Calculated properties

Q: What does binary-encounter-Bethe (BEB) theory on G0W0 levels//ωB97X-D3(BJ) give for gaseous SiCpMe2 (name: (cyclopentadienyl)dimethylsilicon) (remark: not checked against measurements)?
A: The electron energy at the peak of the ionisation cross section is 68 eV.

Q: What does ωB97M-V//ωB97X-D3(BJ) give for the gas-phase ligand exchange Ti(N(CH3)2)2Cl2 + Si2H6 → TiH(N(CH3)2)Cl2 + CH3N(CH3)SiH2SiH3 (remark: not checked against measurements; the saddle lies below the separated products)?
A: The enthalpy barrier at 298 K with respect to the free reactants on the singlet potential energy surface is 49.1 kJ/mol.

Task: estimate the r2SCAN+rVV10 result for the reaction O-Zr(NMe2)3* + H2 → O-ZrH(NMe2)2* + HNMe2 (co-reactant's ligand exchange; following O-H* + Zr(NMe2)4 → O-Zr(NMe2)3* + HNMe2; the grafted Zr is bonded to one O and one OH of the surface) on (101) surface of α-cristobalite SiO2 with 4.9 Q³ silanols per nm² (cell area 1.63 nm²) (remark: the starting surface has a lower form).
Answer: Zr–H interatomic distance for the new bond in the product structure 1.96 angstrom

Task: estimate the r2SCAN+rVV10 result for the band of the symmetric C-H stretch of CH3 bonded to Si (one mode per cell) at the reacting site after the step SiH3CH3(g) → SiH3* + CH3* (at the two atoms of one dimer (bare Si and bare Si)) on otherwise H-covered Si(001)-2×1 (2.4 nm² cell) (remark: the product may have lower forms).
Answer: bond length averaged over the stretching bonds 1.092 angstrom and longitudinal Cartesian force constant between the bonded atoms 30.5 eV/Å²

Q: What does LAK on r2SCAN geometries give for an O atom (bonded to 3 In and 1 Zn at 2.07 to 2.20 Å) in a-InGaZnO (In:Ga:Zn = 2:1:2) (defect-free, melt-quenched sample 5) (remark: such values missed their lab check; a learned potential made the glass)?
A: The ¹⁷O quadrupole coupling constant (C_Q) is -2.70 MHz.

Q: What does r2SCAN molecular dynamics give for one impact of a neutral 25 eV He atom on bare (110) face of Mo (incident perpendicular to a 0 K slab, targeted 0.1 Å from the uppermost Mo atom, undeflected path passing 0.10 Å from a top Mo atom and 1.47 Å from one 2.1 Å below the top, at the instant of peak force on the projectile) (remark: one trajectory, not a mean)?
A: The force on the incident particle is 107.8 eV/Å, the projectile–nearest Mo distance is 0.96 angstrom, the projectile depth coordinate measured from the host's highest atom (positive into the solid) is -0.94 angstrom and the E_kin of the projectile is 0.29 eV.

Task: estimate the transition-state theory on ωB97M-V//r2SCAN+rVV10 result for the reaction O-Sn(NMe2)3* + H2O → O-Sn(NMe2)2(OH)* + HNMe2 (co-reactant's ligand exchange; following O-H* + Sn(NMe2)4 → O-Sn(NMe2)3* + HNMe2; the grafted Sn is bonded to two O of the surface) on hydroxylated monoclinic HfO2(-111) with 2.3×10¹⁴ cm⁻² terminal and 2.3×10¹⁴ cm⁻² bridging OH groups (1.31 nm² supercell) (remark: r2SCAN+rVV10 missed its lab check on barriers; a higher saddle may lie on the way; the barrier may be largely the molecule's release from another site).
Answer: lg(r/s⁻¹) per free surface site, gas → TS, 1 Torr, 300 °C 1.8, lg(r/s⁻¹) per free surface site, gas → TS, 1 Torr, 400 °C 1.9, log10 of the rate constant in s⁻¹ from the adsorbed state at 100 °C -4.5, log10 of the rate constant in s⁻¹ from the adsorbed state at 200 °C -0.7, log10 of the rate constant in s⁻¹ from the adsorbed state at 300 °C 1.9 and log10 of the rate constant in s⁻¹ from the adsorbed state at 400 °C 3.6

Q: What does r2SCAN+rVV10 give for one Se atom on free-standing graphene with a divacancy whose 4 rim atoms each carry one H (remark: r2SCAN+rVV10 missed the one such barrier measured; the atom probably desorbs more easily than it passes)?
A: The penetration barrier through the sheet from the landing site is 2.17 eV.

Task: estimate the TASK on r2SCAN+rVV10 geometries result for a ferroelectric o-phase (Pca21) HfO2 (001) layer between two grounded Ti-terminated TiN (111) contacts (8 cation planes thick, rock-salt TiN strained to fit the film, abrupt single-domain model, polarization counted from cubic fluorite, with 1/2 O removed and 1/2 F added for each outermost cation at its top interface) (remark: not checked against measurements; such voltages were far off in lab checks, mostly with the wrong sign).
Answer: built-in bias Vbi (TE minus BE electron barrier, D = 0) -0.07 V

Q: What does r2SCAN+rVV10//rev-vdW-DF2 give for the reaction Ir(MeCp)(chd)* + O* → Ir(MeCp)* + cyclo[CH(O)CHCH2CH2CHCH]* on Ir(111) precovered with 5.0 O per nm² (1.61 nm² cell, chd: 1,3-cyclohexadiene) (remark: the same calculation in rev-vdW-DF2 missed its lab check on clean surfaces' barriers; the path may rise further; only an estimate, as no saddle converged)?
A: The ETS − EIS, with the reactants adsorbed separately as the initial state is 1.09 eV.

Q: What does rev-vdW-DF2 give for the reaction Rh(MeCp)(chd)* + O* → Rh(cyclo[C(CH2)CHCHCHCH])(chd)* + OH* on Rh(100) (chd: 1,3-cyclohexadiene) (remark: this method missed its lab check; an adsorbed state has a lower form, perhaps behind a barrier)?
A: The ETS − EIS, with the reactants adsorbed separately as the initial state is 0.73 eV.

Q: What does r2SCAN+rVV10 give for a shorted Hf0.5Zr0.5O2-based FeCAP (Pca21 phase, (111) orientation) with Pt(111) electrodes (6 cation planes thick, ordered alloy, fcc Pt strained to fit the film, abrupt single-domain model, polarization counted from cubic fluorite, with 1/2 N added for each outermost cation at its top interface, polarized toward the top interface, planes counted from the interface that the polarization points away from) (remark: not checked against measurements; an electrode reconstructed)?
A: The LDOS at EF (cation plane 1) is 0.030 per eV per cation, the LDOS at EF (cation plane 2) is 0.0021 per eV per cation, the LDOS at EF (cation plane 3) is 0.00011 per eV per cation, the LDOS at EF (cation plane 4) is 8.3e-05 per eV per cation, the LDOS at EF (cation plane 5) is 0.0015 per eV per cation and the LDOS at EF (cation plane 6) is 0.024 per eV per cation.

Task: estimate the r2SCAN meta-GGA result for P substituting for S at the S core of a 30° Shockley partial in ZnS (zinc monosulfide) (space group #216) (Burgers vector 1/6⟨112⟩, line along ⟨110⟩, glide plane (111), core structure: glide set, unreconstructed, one defect per 15.2 Å of line) (remark: this method missed its lab check in Si; includes the potential of a charged line, which depends on the cell).
Answer: defect–dislocation interaction energy, attraction counted as positive, Fermi energy 0.99 eV above the valence band edge 1.41 eV and defect–dislocation interaction energy, attraction counted as positive, Fermi energy 2.47 eV above the valence band edge -0.29 eV

Q: What does PBEsol ΔSCF on r2SCAN+rVV10 geometries give for a Cl atom (bonded to Zr; accepting an H bond from N; one of 2 alike) of intact adsorbed ZrCl4 on β-Si3N4(10-10) with 4.5 NH2 and 4.5 NH per nm² (coverage 0.76 per nm²) (remark: its lab check passed, but had no case like this)?
A: The Cl 2p3/2 core-level binding energy (CLBE, from the surface's pre-adsorption vacuum level, aligned to one measured peak) is 202.75 eV.

Q: What does r2SCAN meta-GGA give for an O atom (bonded to 1 In and 2 Ga; 3.55 Å from the defect) at interstitial H (charge +1; as a hydroxyl; nearest metals Ga at 2.3 Å, Ga at 2.5 Å, Ga at 2.7 Å, In at 2.9 Å and In at 3.1 Å) in a-InGaO (In:Ga = 1:5) (remark: not checked against measurements; a learned potential made the glass; without the cell's charged background, about 0.2 eV higher per unit of positive charge; with the core hole its sign may differ)?
A: The O 1s binding energy shift in the initial-state approximation, relative to the O mean in the pristine film is 0.17 eV and the initial-state ΔBE(O 1s) vs. the same atom without the defect is 0.36 eV.

Q: What does rev-vdW-DF2 give for Al(N(CH3)2)3Cl adsorbed on Al/Ru-terminated RuAl(110)?
A: The Al-Cl bond length of the adsorbed species is 2.19 angstrom.